## (101) CuRu<sub>4</sub>Ti<sub>5</sub> surface (P4/m), 11.1 Å slab
DFT-r2SCAN results
workfunction: 3.5 eV

## (100) orthorhombic GaLuO<sub>3</sub> surface, 11.0 Å slab
DFT-r2SCAN results
surface formation energy: 1.5 J/m²

## quadruple perovskite Mn<sub>7</sub>BiO<sub>12</sub> (Cm), neutral oxygen-site vacancy (VO) (site 4 of 8), 40-atom cell, chemical potentials of the pure elements
DFT-r2SCAN results
formation energy E<sub>f</sub>: 4.0 eV

## CeTeCl, film, in (001) orientation,, thickness: approx. 8 Å
PBEsol+SOC results
density of states N(E) averaged over approximately E<sub>F</sub> ± 0.2 eV: 2.625 states/eV per atom
largest local spin magnetic moment μ<sub>spin</sub>: 0.927 μ_B
largest single-atom μ<sub>orb</sub> (magnitude): 1.039 μ_B